Simulation summary

the Σ33 (714)[11-2] symmetric tilt grain boundary in rock-salt TiN was studied in r2SCAN meta-GGA (remark: not checked against measurements), where its grain boundary energy equals 2.408 J/m² and its excess volume per area equals 0.59 Å.
Within ωB97M-V//ωB97X-D3(BJ), loss of O⁺ from gas-phase BO(OH)⁺ leaving neutral B(OH) (remark: not checked against measurements) is found to have a dissociation energy at 0 K of 9.57 eV.
Within harmonic transition-state theory on r2SCAN+rVV10//rev-vdW-DF2, ZnCl* + H* → Zn* + HCl* on the W(110) surface (remark: the same calculation in rev-vdW-DF2 missed its lab check on barriers; no saddle was found on the path) is found to have a log10 of the forward rate constant in s⁻¹ (200 °C, per site at unit coverages) of -10.7, a log10 of the forward rate constant in s⁻¹ (300 °C, per site at unit coverages) of -6.0, a log10 of the forward rate constant in s⁻¹ (400 °C, per site at unit coverages) of -2.7 and a log10 of the backward rate constant in s⁻¹ (300 °C, per site at unit coverages) of 10.9.
Within rev-vdW-DF2, adsorbed SiH2F2 on the Mo–Si-terminated t-MoSi2(110) surface (t = tetragonal) (remark: this method missed its lab check) is found to have an adsorption energy (negative if bound) of -1.26 eV and a formation energy (against HF(g), SiH4(g) and H2(g)) of -3.73 eV.
The reaction Al* + 3 F* + 2 SiBr4(g) → AlFBr2(g) + 2 SiFBr3(g) at the added Al atom (originally bonded to 5 F) on α-AlF3(01-12) with one extra AlF3 formula unit (surface unit cell of 1.92 nm²) was studied in ωB97M-V//r2SCAN+rVV10 (remark: r2SCAN+rVV10 missed its lab check on which materials etch), where its overall reaction energy per atom removed equals 2.68 eV.
Within ωB97M-V/SMD//B3LYP-D4, the aqueous oxidation of the Si-H bond of Si(OSiH3)(SiH3)2-H (a cluster model of silicon's native oxide) by H2O2 (3 extra explicit H2O, [etchant] = 1 M, multistep oxidation pathway) (remark: this method missed its lab check; in ωB97M-V/SMD it lies below a neighboring minimum, so is no barrier from that side) is found to have a Gibbs energy of the first transition state relative to the separated reactants (Si-O forms and 2 H transfers, 25 °C) of 73.9 kJ/mol.
Within rev-vdW-DF2//r2SCAN+rVV10, the reaction [C11H19O2]* + MoCl5 → Cl* + [C11H19O2]MoCl4 at a full inhibitor layer of 2,2,6,6-tetramethyl-3,5-heptanedione (enol) (bound by Hthd + OH* → C11H19O2* + H2O; 1.4 per nm²) on amorphous SiO2 with 4.1×10¹⁴ OH/cm² (1.45 nm² surface unit cell) (remark: not checked against measurements; from a constrained structure, not a true saddle; one patch of a glass that a learned potential made; the reference layer relaxed to a lower form; the slab has a lower form) is found to have a transition-state energy (relative to the separated reactants) of 3.30 eV and an activation barrier (from the adsorbed state) of 3.88 eV.
Within r2SCAN + defect scattering theory, substitutional N (N_Pt) in the off-centre configuration in Pt2Al3 in No. 164 (remark: not checked against measurements) is found to have a residual resistivity in the dilute limit (averaged over directions) of 34.3 μΩ cm per at.%, a residual resistivity in the dilute limit (along a) of 25.8 μΩ cm per at.% and a residual resistivity in the dilute limit (along c) of 51.2 μΩ cm per at.%.